{"compound": "Mg₆ZrSn", "space_group": "Amm2", "method": "r2SCAN", "partial DOS of Zr 4d states at E_F per eV and Zr atom": 1.25, "partial DOS of Sn 5s states at E_F per eV and Sn atom": 0.039, "partial DOS of Sn 5p states at E_F per eV and Sn atom": 0.27}
{"compound": "CaGaSn₂", "space_group": "I4/mmm", "method": "r2SCAN", "partial DOS of Ca 3d states at E_F per eV and Ca atom": 0.35, "partial DOS of Ga 4s states at E_F per eV and Ga atom": 0.090, "partial DOS of Ga 4p states at E_F per eV and Ga atom": 0.24, "partial DOS of Sn 5s states at E_F per eV and Sn atom": 0.073, "partial DOS of Sn 5p states at E_F per eV and Sn atom": 0.42}
{"compound": "MnTa3Se8", "space_group": "Imm2", "method": "r²SCAN+rVV10", "partial DOS of Mn 3d states at E_F per eV and Mn atom": 0.40, "partial DOS of Ta 5d states at E_F per eV and Ta atom": 0.92, "partial DOS of Se 4p states at E_F per eV and Se atom": 0.11}
{"compound": "ThIr₂Zn₂", "space_group": "P4/mmm", "method": "r2SCAN", "partial DOS of Th 6d states at E_F per eV and Th atom": 0.48, "partial DOS of Th 5f states at E_F per eV and Th atom": 0.14, "partial DOS of Ir 5d states at E_F per eV and Ir atom": 0.34, "partial DOS of Zn 3d states at E_F per eV and Zn atom": 0.008}
{"compound": "Zr₅Co₂Bi", "space_group": "I4/mcm", "method": "r2SCAN", "partial DOS of Zr 4d states at E_F per eV and Zr atom": 1.07, "partial DOS of Co 3d states at E_F per eV and Co atom": 0.68, "partial DOS of Bi 6s states at E_F per eV and Bi atom": 0.019, "partial DOS of Bi 6p states at E_F per eV and Bi atom": 0.13}
{"compound": "Sm₁₀Au₃As₈O₁₀", "space_group": "I4/m", "method": "r2SCAN", "partial DOS of Sm 5d states at E_F per eV and Sm atom": 0.015, "partial DOS of Au 5d states at E_F per eV and Au atom": 0.070, "partial DOS of As 4s states at E_F per eV and As atom": 0.018, "partial DOS of As 4p states at E_F per eV and As atom": 0.11, "partial DOS of O 2p states at E_F per eV and O atom": 0.002}
{"compound": "LaScB₁₂", "space_group": "P4/mmm", "method": "r2SCAN", "partial DOS of La 5d states at E_F per eV and La atom": 0.28, "partial DOS of La 4f states at E_F per eV and La atom": 0.12, "partial DOS of Sc 3d states at E_F per eV and Sc atom": 0.88, "partial DOS of B 2p states at E_F per eV and B atom": 0.055}
{"compound": "CaNiIr₂Al₄", "space_group": "R3̄m", "method": "r2SCAN", "partial DOS of Ca 3d states at E_F per eV and Ca atom": 0.34, "partial DOS of Ni 3d states at E_F per eV and Ni atom": 0.42, "partial DOS of Ir 5d states at E_F per eV and Ir atom": 0.37, "partial DOS of Al 3p states at E_F per eV and Al atom": 0.24}
{"compound": "La3Rh2Sn4", "space_group": "C2/m", "method": "r2SCAN", "partial DOS of La 5d states at E_F per eV and La atom": 0.86, "partial DOS of La 4f states at E_F per eV and La atom": 0.069, "partial DOS of Rh 4d states at E_F per eV and Rh atom": 0.48, "partial DOS of Sn 5s states at E_F per eV and Sn atom": 0.028, "partial DOS of Sn 5p states at E_F per eV and Sn atom": 0.31}
{"compound": "Hf₂N", "space_group": "P3̄m1", "method": "r2SCAN", "partial DOS of Hf 5d states at E_F per eV and Hf atom": 0.89, "partial DOS of N 2p states at E_F per eV and N atom": 0.13}
{"compound": "CrNi6Pt2", "space_group": "C2/m", "method": "r2SCAN", "partial DOS of Cr 3d states at E_F per eV and Cr atom": 1.34, "partial DOS of Ni 3d states at E_F per eV and Ni atom": 0.92, "partial DOS of Pt 5d states at E_F per eV and Pt atom": 0.47}
{"compound": "Fe₂Sc₃B₂N₃", "space_group": "I4/mmm", "method": "r2SCAN", "partial DOS of Fe 3d states at E_F per eV and Fe atom": 0.54, "partial DOS of Sc 3d states at E_F per eV and Sc atom": 0.22, "partial DOS of B 2p states at E_F per eV and B atom": 0.20, "partial DOS of N 2p states at E_F per eV and N atom": 0.057}
{"compound": "DyTiSi", "space_group": "P4/nmm", "method": "r2SCAN", "partial DOS of Dy 5d states at E_F per eV and Dy atom": 0.52, "partial DOS of Ti 3d states at E_F per eV and Ti atom": 0.52, "partial DOS of Si 3p states at E_F per eV and Si atom": 0.099}
{"compound": "SrAu₂Sn₂", "space_group": "P4/nmm", "method": "r2SCAN", "partial DOS of Sr 4d states at E_F per eV and Sr atom": 0.33, "partial DOS of Au 5d states at E_F per eV and Au atom": 0.097, "partial DOS of Sn 5s states at E_F per eV and Sn atom": 0.070, "partial DOS of Sn 5p states at E_F per eV and Sn atom": 0.46}
{"compound": "Ca₂MgPd₃As₄", "space_group": "P4̄m2", "method": "r2SCAN", "partial DOS of Ca 3d states at E_F per eV and Ca atom": 0.18, "partial DOS of Pd 4d states at E_F per eV and Pd atom": 0.42, "partial DOS of As 4s states at E_F per eV and As atom": 0.047, "partial DOS of As 4p states at E_F per eV and As atom": 0.51}
{"compound": "YV₄Fe₈", "space_group": "I4/mmm", "method": "r2SCAN", "partial DOS of Y 4d states at E_F per eV and Y atom": 0.42, "partial DOS of V 3d states at E_F per eV and V atom": 0.70, "partial DOS of Fe 3d states at E_F per eV and Fe atom": 0.29}
{"compound": "Y₂Ru₅SiB₂", "space_group": "P4/mbm", "method": "r2SCAN", "partial DOS of Y 4d states at E_F per eV and Y atom": 0.28, "partial DOS of Ru 4d states at E_F per eV and Ru atom": 1.13, "partial DOS of Si 3p states at E_F per eV and Si atom": 0.17, "partial DOS of B 2p states at E_F per eV and B atom": 0.14}
{"compound": "NpPtPH", "space_group": "P3m1", "method": "r2SCAN", "partial DOS of Np 6d states at E_F per eV and Np atom": 0.24, "partial DOS of Np 5f states at E_F per eV and Np atom": 0.48, "partial DOS of Pt 5d states at E_F per eV and Pt atom": 0.19, "partial DOS of P 3p states at E_F per eV and P atom": 0.15, "partial DOS of H 1s states at E_F per eV and H atom": 0.049}
{"compound": "Zr₃Rh₂PdZn₂Al", "space_group": "Amm2", "method": "r2SCAN", "partial DOS of Zr 4d states at E_F per eV and Zr atom": 1.06, "partial DOS of Rh 4d states at E_F per eV and Rh atom": 0.42, "partial DOS of Pd 4d states at E_F per eV and Pd atom": 0.18, "partial DOS of Zn 3d states at E_F per eV and Zn atom": 0.012, "partial DOS of Al 3p states at E_F per eV and Al atom": 0.74}
{"compound": "Sr₂Ir₂InSi", "space_group": "P4mm", "method": "r2SCAN", "partial DOS of Sr 4d states at E_F per eV and Sr atom": 0.58, "partial DOS of Ir 5d states at E_F per eV and Ir atom": 0.28, "partial DOS of In 5s states at E_F per eV and In atom": 0.022, "partial DOS of In 5p states at E_F per eV and In atom": 0.39, "partial DOS of Si 3p states at E_F per eV and Si atom": 0.28}
{"compound": "CaAu₂Sb₂", "space_group": "P2₁/m", "method": "r²SCAN+rVV10", "partial DOS of Ca 3d states at E_F per eV and Ca atom": 0.093, "partial DOS of Au 5d states at E_F per eV and Au atom": 0.046, "partial DOS of Sb 5s states at E_F per eV and Sb atom": 0.032, "partial DOS of Sb 5p states at E_F per eV and Sb atom": 0.25}
{"compound": "BaIrIn₆", "space_group": "P4/mmm", "method": "r2SCAN", "partial DOS of Ba 5d states at E_F per eV and Ba atom": 0.40, "partial DOS of Ir 5d states at E_F per eV and Ir atom": 0.36, "partial DOS of In 5s states at E_F per eV and In atom": 0.037, "partial DOS of In 5p states at E_F per eV and In atom": 0.28}
{"compound": "Sc2NbCu", "space_group": "P4/mmm", "method": "r2SCAN", "partial DOS of Sc 3d states at E_F per eV and Sc atom": 0.71, "partial DOS of Nb 4d states at E_F per eV and Nb atom": 0.94, "partial DOS of Cu 3d states at E_F per eV and Cu atom": 0.076}
{"compound": "Sr₂ScPd₇P₃", "space_group": "I4̄m2", "method": "r2SCAN", "partial DOS of Sr 4d states at E_F per eV and Sr atom": 0.20, "partial DOS of Sc 3d states at E_F per eV and Sc atom": 0.24, "partial DOS of Pd 4d states at E_F per eV and Pd atom": 0.27, "partial DOS of P 3p states at E_F per eV and P atom": 0.47}
{"compound": "MgCuAgZn", "space_group": "F4̄3m", "method": "r2SCAN", "partial DOS of Cu 3d states at E_F per eV and Cu atom": 0.060, "partial DOS of Ag 4d states at E_F per eV and Ag atom": 0.032, "partial DOS of Zn 3d states at E_F per eV and Zn atom": 0.005}
{"compound": "YFeNi₂", "space_group": "P6₃/mmc", "method": "r2SCAN", "partial DOS of Y 4d states at E_F per eV and Y atom": 0.62, "partial DOS of Fe 3d states at E_F per eV and Fe atom": 0.47, "partial DOS of Ni 3d states at E_F per eV and Ni atom": 0.35}
{"compound": "Au₇In₂SnSb₂", "space_group": "C2/m", "method": "r2SCAN", "partial DOS of Au 5d states at E_F per eV and Au atom": 0.084, "partial DOS of In 5s states at E_F per eV and In atom": 0.089, "partial DOS of In 5p states at E_F per eV and In atom": 0.31, "partial DOS of Sn 5s states at E_F per eV and Sn atom": 0.084, "partial DOS of Sn 5p states at E_F per eV and Sn atom": 0.61, "partial DOS of Sb 5s states at E_F per eV and Sb atom": 0.033}
{"compound": "Ca6Au2S", "space_group": "P21/c", "method": "r2SCAN", "partial DOS of Ca 3d states at E_F per eV and Ca atom": 0.54, "partial DOS of Au 5d states at E_F per eV and Au atom": 0.031, "partial DOS of S 3p states at E_F per eV and S atom": 0.068}
{"compound": "Pt₁₂Sn₃Bi", "space_group": "P4/mmm", "method": "r2SCAN", "partial DOS of Pt 5d states at E_F per eV and Pt atom": 0.26, "partial DOS of Sn 5s states at E_F per eV and Sn atom": 0.013, "partial DOS of Sn 5p states at E_F per eV and Sn atom": 0.14, "partial DOS of Bi 6s states at E_F per eV and Bi atom": 0.095, "partial DOS of Bi 6p states at E_F per eV and Bi atom": 0.40}
{"compound": "ZrFe₃", "space_group": "R3̄m", "method": "r2SCAN", "partial DOS of Zr 4d states at E_F per eV and Zr atom": 0.37, "partial DOS of Fe 3d states at E_F per eV and Fe atom": 0.31}
{"compound": "ordered Au₂In₀.₅Ga₀.₅Sn", "space_group": "Imma", "method": "r2SCAN", "partial DOS of Sn 5p states at E_F per eV and Sn atom": 0.61}
{"compound": "BaAlSi", "space_group": "Pnma", "method": "r2SCAN", "partial DOS of Ba 5d states at E_F per eV and Ba atom": 0.30, "partial DOS of Al 3p states at E_F per eV and Al atom": 0.18, "partial DOS of Si 3p states at E_F per eV and Si atom": 0.18}